At the DFT (PBEsol) level, B at the Σ5 (001) twist grain boundary in fcc Cu (one solute atom per 0.64 nm²) (remark: only its sign in r2SCAN was checked against measurements) shows a change in ideal work of separation per segregant atom, Rice-Wang thermodynamic model, segregant at its most favourable site on either fracture surface (negative if embrittling) of 0.75 eV.
At the ωB97M-V/SMD//B3LYP-D4 level, aqueous-phase scission of the tungsten–oxygen bond in WO2(OH)-OWO2OH (a molecular model for WO3) by the OH⁻ ion (hydrolysis route, +1 explicit H2O, 1 M etchant) (remark: this method missed its lab check; the metal has fewer neighbors than in many solids, so may react far more easily than its film; the metal may hold too few waters; with so few waters the barrier may be far off; ωB97M-V's barriers on metals are below measured ones; forms with a further bridge, which can be much lower, were left out) shows a Gibbs free energy barrier at 25 °C (largest rise from the reactants or any preceding minimum) of 31.1 kJ mol⁻¹ and a log10 of the reaction rate per bond in 1/s from the Eyring equation at 25 °C with 1 M etchant of 7.3.
According to PBEsol ΔSCF on r2SCAN+rVV10 geometries, a Cl atom (bonded to Al; one of 2 alike) of intact adsorbed AlCl3 on fluorinated m-HfO2(-111) at a coverage of 18.3 F atoms nm⁻² (at a coverage of 0.76/nm²) (remark: its lab check passed, but had no case like this; the surface is metastable, as it has a lower form; a bond of the surface opens) has an EB(Cl 2p3/2) (adsorbate-free surface E_vac = 0, calibrated to one experimental line) of 205.67 eV.
At the HSE06 hybrid DFT level, the Ca-Ge pair (CaAl–GeAl) in sapphire (aluminum(III) oxide) (charge -1, spin 1/2, about C3 symmetry, nucleus: Al with 6 O at 1.85 to 2.00 Å, 3.54 Å from the atom with the most spin, mean of 3 alike) (remark: this charge is never the stable one) shows a quadrupole coupling constant CQ(²⁷Al) of -3.88 MHz, an asymmetry parameter of the electric-field-gradient (EFG) tensor of 0.65, an integrated spin magnetization in the atom's Voronoi volume of 0.002 electrons, a p-orbital spin population in the atom's PAW sphere of 0.001 electrons and a Nd↑ − Nd↓ in the atom's PAW sphere of 0.001 electrons.
According to rev-vdW-DF2, Ir(EtCp)(CO)2 adsorbed on Ir(111) precovered with 7.4 O per nm² (surface cell area 1.61 nm²) has a net Bader charge of the adsorbate of 0.11 e, a Δφ on adsorption of -0.85 eV and a highest harmonic wavenumber of the adsorbate of 3081 cm⁻¹.
At the r2SCAN on HSE06 geometries level, the Ge-N pair (GeC–NC) in diamond (carbon) (charge 0, spin 1/2, about Cs symmetry, nucleus: C with 3 C at 1.49 Å, with the most spin) (remark: in a test radical the isotropic part was over 25% off the all-electron value) shows an A_iso(¹³C) of 218 MHz and a ¹³C anisotropic hyperfine parameter b (A∥ = a + 2b) of 70.7 MHz.
According to r2SCAN+rVV10, the band of the O-H stretch of hydrogen-bonded OH bonded to Si (the highest in wavenumber of 3 such; one mode per cell) at the reacting site after the step O-H* + SiMe3(NEt2) → O-SiMe2(NEt2)* + CH4 on amorphous SiO2 with 4.1 OH per nm² (1.5 nm² cell) (remark: one small patch, and a learned potential made the glass; the product may have lower forms) has an average length of the bonds undergoing the stretching vibration of 0.979 Å, a Cartesian force constant of the bonded pair projected onto the bond axis of 41.1 eV/Å² and a hydrogen-bonded H···O separation of 1.82 Å.
At the r2SCAN+rVV10//rev-vdW-DF2 level, CH3N(a) → CH2N(a) + H(a) on CoSi2(110)-Co/Si (remark: the same calculation in rev-vdW-DF2 missed its lab check) shows a barrier height from the adsorbed reactant to the transition state of 1.28 eV.
At the HSE06 hybrid DFT level, the C-Ge pair (CO–GeZr) in m-zirconium(IV) oxide (charge -1, spin 1/2, on the O site with 4 Zr at a mean 2.21 Å, about C1 symmetry, nucleus: Zr with 6 O at 2.05 to 2.30 Å and 1 C at 2.37 Å, 2.37 Å from the atom with the most spin) (remark: this charge is never the stable one; the isotropic part is numerically unsure by about 3 MHz; the isotropic part lacks core polarization) shows a ⁹¹Zr Fermi contact term A_iso of -64.4 MHz.
At the TASK level, the F-decorated V_O near the interface of SiO2 on the polar faces of 4H-polytype SiC (depth 2.6 Å from interface 1 into amorphous SiO2, 4H-SiC Si face (0001)) (remark: one site in one model; shallow levels aren't counted; the passivant doesn't stay bonded at the defect; a nearby site is lower; a lower state of another sort isn't counted) shows a q(EF = E_VBM), 4H-SiC of 1 e and a stable charge state at the CBM of 4H-SiC of -1 e.
At the HSE06 at r2SCAN's lattice level, the vacancy-H pair (V_P–H_i) in indium monophosphide (charge +2, C3v symmetry, local vibrational mode: the highest of 2, mainly a stretch of In-H) shows a harmonic vibrational frequency (64-site supercell, single k-point) of 1374 cm⁻¹.
At the binary-encounter-Bethe (BEB) theory on G0W0 levels//ωB97X-D3(BJ) level, gaseous Ru(dmbd)(CO) (name: carbonyl(2,3-dimethylbutadiene)ruthenium) (remark: not checked against measurements) shows a total ionization cross section at an incident electron energy of 50 eV of 26.0 Å², a total ionization cross section at an incident electron energy of 70 eV of 27.3 Å², a total ionization cross section at an incident electron energy of 100 eV of 26.5 Å², a total ionization cross section at an incident electron energy of 200 eV of 21.1 Å², a total ionization cross section at an incident electron energy of 500 eV of 12.4 Å² and a total ionization cross section at an incident electron energy of 1000 eV of 7.56 Å².
According to RPBE, the C-C pair (CS–CS) in molybdenite (moly disulfide) (space group P63/mmc, No. 194) (2H polytype, at the measured lattice, charge -2, D3h symmetry, local vibrational mode: the 3rd highest of 4, shared by the defect's C and C, 2-fold degenerate) has a vibrational frequency in the harmonic approximation of 675 cm⁻¹.
At the PBEsol on r2SCAN geometries level, vanadium at an interstitial site in tantalum diboride (space group P6/mmm, No. 191) (remark: not checked against measurements; it pushes an atom of B off its site) shows a heat of solution of V from bulk vanadium of 7.85 eV.
According to rev-vdW-DF2, an ordered monolayer of the carboxylic acid C12H25NO2 (R-COOH → RCOO* + ½ H2, R = 11-aminoundecyl) on pristine (111) facet of Au (areal density 4.58 nm⁻², 1-molecule supercell) (remark: this kind of calculation missed its lab check; such changes were mostly too negative; without the herringbone reconstruction) has a work function shift ΔΦ on coating of -0.88 eV.
At the r2SCAN meta-GGA level, an O atom (bonded to 4 In; 2.76 Å from the defect) at an O vacancy holding two H (charge 0; as two H on metals; the missing O was bonded to 4 In; nearest metals In at 2.0 Å, In at 2.2 Å, In at 2.3 Å, In at 2.4 Å and In at 3.3 Å) in amorphous In2O3 (remark: such values missed their lab check; a learned potential made the glass) shows a C_Q (e²qQ/h) of ¹⁷O of 1.46 MHz and an EFG tensor asymmetry of 0.88.